cubic V6RhAu (Pm-3) by r2SCAN → unscreened intraband plasma energy 2.53 eV, energy of the lowest-lying plasmon 11.51 eV, plasmonic FOM (−Re ε/Im ε) at 633 nm 0.25, solar absorptance of an opaque sample 33 %, T_vis of a 10 nm film 13 %, mean interband ε″ (800–2500 nm) 66
Sc5Pt4In (P4/mmm) by r2SCAN → unscreened intraband plasma energy 5.70 eV, minimum unscreened plasma energy over polarizations 4.65 eV, energy of the lowest-lying plasmon 12.10 eV, plasmonic FOM (−Re ε/Im ε) at 633 nm 0.48, solar absorptance of an opaque sample 40 %, T_vis of a 10 nm film 47 %
tetragonal SrLa2Cu2 (P4/mbm) by r2SCAN → unscreened intraband plasma energy 2.80 eV, minimum unscreened plasma energy over polarizations 2.61 eV, energy of the lowest-lying plasmon 10.13 eV, plasmonic FOM (−Re ε/Im ε) at 633 nm 0.44, solar absorptance of an opaque sample 39 %, T_vis of a 10 nm film 36 %
cubic PdGaSb (F-43m) by r2SCAN → unscreened intraband plasma energy 6.21 eV, energy of the lowest-lying plasmon 14.00 eV, solar absorptance of an opaque sample 37 %, T_vis of a 10 nm film 16 %, mean interband ε″ (800–2500 nm) 22
orthorhombic Au11Bi3 (Immm) by r2SCAN → unscreened intraband plasma energy 4.19 eV, minimum unscreened plasma energy over polarizations 3.68 eV, energy of the lowest-lying plasmon 10.37 eV, plasmonic FOM (−Re ε/Im ε) at 633 nm 0.59, solar absorptance of an opaque sample 30 %, T_vis of a 10 nm film 19 %
Ni31Si12 (P321) by r2SCAN → unscreened intraband plasma energy 1.95 eV, minimum unscreened plasma energy over polarizations 1.79 eV, plasmonic FOM (−Re ε/Im ε) at 633 nm 0.35, solar absorptance of an opaque sample 39 %, T_vis of a 10 nm film 30 %, mean interband ε″ (800–2500 nm) 46
tetragonal ScHfGa6 (P4/mmm) by r2SCAN → unscreened intraband plasma energy 6.28 eV, minimum unscreened plasma energy over polarizations 6.21 eV, energy of the lowest-lying plasmon 14.80 eV, plasmonic FOM (−Re ε/Im ε) at 633 nm 0.08, solar absorptance of an opaque sample 30 %, T_vis of a 10 nm film 15 %
rhombohedral La4Zn2Ga (R-3m) by r2SCAN → unscreened intraband plasma energy 2.68 eV, minimum unscreened plasma energy over polarizations 2.51 eV, energy of the lowest-lying plasmon 11.74 eV, plasmonic FOM (−Re ε/Im ε) at 633 nm 0.31, solar absorptance of an opaque sample 38 %, T_vis of a 10 nm film 24 %
orthorhombic CuGa4 (Cmmm) by r2SCAN → unscreened intraband plasma energy 8.26 eV, minimum unscreened plasma energy over polarizations 7.90 eV, energy of the lowest-lying plasmon 14.28 eV, plasmonic FOM (−Re ε/Im ε) at 633 nm 0.79, solar absorptance of an opaque sample 19 %, T_vis of a 10 nm film 11 %
tetragonal YTa2Al4 (I4/mmm) by r2SCAN → unscreened intraband plasma energy 3.94 eV, minimum unscreened plasma energy over polarizations 3.74 eV, energy of the lowest-lying plasmon 17.33 eV, solar absorptance of an opaque sample 46 %, T_vis of a 10 nm film 22 %, bandwidth of hyperbolic dispersion 0.00 eV
monoclinic Sr2ZnAl2 (C2/m) by r2SCAN → unscreened intraband plasma energy 2.83 eV, minimum unscreened plasma energy over polarizations 2.33 eV, energy of the lowest-lying plasmon 11.08 eV, plasmonic FOM (−Re ε/Im ε) at 633 nm 0.21, solar absorptance of an opaque sample 43 %, T_vis of a 10 nm film 29 %
tetragonal Ba2CuIn7 (P-4m2) by r2SCAN → unscreened intraband plasma energy 4.04 eV, minimum unscreened plasma energy over polarizations 2.88 eV, energy of the lowest-lying plasmon 10.63 eV, plasmonic FOM (−Re ε/Im ε) at 633 nm 0.20, solar absorptance of an opaque sample 39 %, T_vis of a 10 nm film 21 %